* Y₂FeNiGe₄(010) slab in No. 38, 6.1 Å film: r²SCAN average nearest-neighbor distance ⟨dNN⟩ 2.502 angstrom, vertical distance between the film's topmost and bottommost nuclei 4.870 angstrom, shortest interatomic distance d_min 2.281 angstrom
* TiNi₅Cu₂(100) slab in No. 139, 7.2 Å film: r²SCAN average nearest-neighbor distance ⟨dNN⟩ 2.430 angstrom, vertical distance between the film's topmost and bottommost nuclei 5.400 angstrom, shortest interatomic distance d_min 2.391 angstrom
* Fe₃Pt, (100)-cut slab, about 7 Å thick, with Mo for the outermost Fe: PBEsol average nearest-neighbor distance ⟨dNN⟩ 2.527 angstrom, thickness excluding van der Waals radii 5.679 angstrom, dNN between a substituted site and the rest of the film 2.433 angstrom
* Hf₂MoPtSi₂(010) slab in No. 26, 15.4 Å film: r²SCAN average nearest-neighbor distance ⟨dNN⟩ 2.548 angstrom, vertical distance between the film's topmost and bottommost nuclei 14.02 angstrom, shortest interatomic distance d_min 2.406 angstrom
* NbW₂Mo₄(110) slab in No. 69, 5.1 Å film: r²SCAN average nearest-neighbor distance ⟨dNN⟩ 2.509 angstrom, vertical distance between the film's topmost and bottommost nuclei 3.982 angstrom, shortest interatomic distance d_min 2.457 angstrom
* FeTi₂Si₂(010) slab in No. 12, 5.6 Å film: r²SCAN average nearest-neighbor distance ⟨dNN⟩ 2.394 angstrom, vertical distance between the film's topmost and bottommost nuclei 4.255 angstrom, shortest interatomic distance d_min 2.289 angstrom
* Ba₂Cu₃Se₂O₂(100) slab in No. 139, 8.0 Å film: PBEsol average nearest-neighbor distance ⟨dNN⟩ 2.285 angstrom, vertical distance between the film's topmost and bottommost nuclei 7.097 angstrom, shortest interatomic distance d_min 1.932 angstrom
* Mn₂PAs(100) slab in No. 31, 9.7 Å film: PBEsol average nearest-neighbor distance ⟨dNN⟩ 2.282 angstrom, vertical distance between the film's topmost and bottommost nuclei 8.367 angstrom, shortest interatomic distance d_min 2.227 angstrom
* Be₆NiZn(112̄0) slab in No. 166, 9.2 Å film: r²SCAN average nearest-neighbor distance ⟨dNN⟩ 2.195 angstrom, vertical distance between the film's topmost and bottommost nuclei 8.255 angstrom, shortest interatomic distance d_min 2.154 angstrom
* tungsten hemiboride (W₂B) in No. 140, (101) facet, 7.2 Å film: r²SCAN average nearest-neighbor distance ⟨dNN⟩ 2.280 angstrom, vertical distance between the film's topmost and bottommost nuclei 5.578 angstrom, shortest interatomic distance d_min 2.106 angstrom
* Hf₂RuRh(110) slab in No. 123, 6.8 Å film: r²SCAN average nearest-neighbor distance ⟨dNN⟩ 2.728 angstrom, vertical distance between the film's topmost and bottommost nuclei 4.627 angstrom, shortest interatomic distance d_min 2.654 angstrom
* Pb2Sn2S3Se in R-3m, (10-10) surface, 6.0 Å film: r²SCAN average nearest-neighbor distance ⟨dNN⟩ 2.663 angstrom, vertical distance between the film's topmost and bottommost nuclei 6.796 angstrom, shortest interatomic distance d_min 2.390 angstrom